Calculated properties

Calculations on Co6Pd(100) in I4/mmm (6.3 Å slab) with r2SCAN+rVV10 yield a work function Φ of 4.50 eV.

Calculations on the (101) surface of ScVAu4 in P4/mmm (12.8 Å film) with PBEsol yield a work function Φ of 4.84 eV.

Calculations on a (100) thin film of HfRhSi (t ≈ 13 Å, outermost Hf atoms replaced with Ti) with r2SCAN yield a work function Φ of 3.10 eV.

Calculations on a (10-10) thin film of Y6GaAs2 (around 14 Å in thickness, indices relative to the ordered structure's axes, outermost Y exchanged for La) with PBEsol yield a work function Φ of 2.78 eV.

With r2SCAN+SOC, we obtain for NbV2Mo(110) in P4/mmm (8.7 Å slab) a work function Φ of 4.58 eV.

With PBEsol, we obtain for CoPdSb2(10-10) in P-3m1 (13.7 Å slab) a work function Φ of 4.67 eV.

Calculations on a (100) film of Y2Mo2Ge2C (about 9 Å thick (on the ordered crystal's own axes)) with PBEsol yield a work function Φ of 3.58 eV.

With LDA, we obtain for the (110) surface of Y3Ru2Ni in P4/mmm (9.5 Å film) a work function Φ of 3.81 eV.

With BLYP, we obtain for YCuBi2(100) in P4/nmm (6.7 Å slab) a work function Φ of 3.59 eV.

With r2SCAN, we obtain for CoNi2Zn(11-20) in R-3m (3.8 Å slab) a work function Φ of 3.99 eV.

Calculations on MnAu8Cu2(110) in C2/m (7.7 Å slab) with PBEsol yield a work function Φ of 4.92 eV.

With LDA, we obtain for MnFe2(001) in Fmmm (17.9 Å slab) a work function Φ of 4.92 eV.

Calculations on Ti3VC2N2(010) in Cm (7.4 Å slab) with r2SCAN+D3(BJ)-ATM yield a work function Φ of 3.51 eV.

Calculations on TiVGe(001) in I4/mmm (6.9 Å slab) with r2SCAN+D3(BJ) yield a work function Φ of 3.51 eV.

With r2SCAN+SOC, we obtain for PdAuSn(110) in I4mm (10.0 Å slab) a work function Φ of 4.65 eV.

With PBEsol, we obtain for MgLa2Y(100) in I-4m2 (4.9 Å slab) a work function Φ of 2.83 eV.

Calculations on BaAu2AgGa(100) in I-4m2 (8.9 Å slab) with PBEsol yield a work function Φ of 3.57 eV.

Calculations on the (110) surface of Ta2NbRu in Fm-3m (13.5 Å film) with r2SCAN+SOC yield a work function Φ of 4.51 eV.

With LDA, we obtain for the (010) surface of UCuO4 in P21/c (9.9 Å film) a work function Φ of 6.47 eV.

Calculations on Nb6Mo5Ru(001) in Immm (13.5 Å slab) with HISS yield a work function Φ of 4.61 eV.

Calculations on InAuAs2(010) in C2/m (7.4 Å slab) with optB86b-vdW yield a work function Φ of 4.68 eV.

With SOGGA, we obtain for Ba3Pt7Ga2(100) in C2/m (13.8 Å slab) a work function Φ of 3.36 eV.

Calculations on the (100) surface of Co2Pt in Pnma (7.7 Å film) with LDA yield a work function Φ of 4.83 eV.

Calculations on MnFe3Ni2(110) in P4mm (8.0 Å slab) with PBEsol yield a work function Φ of 4.75 eV.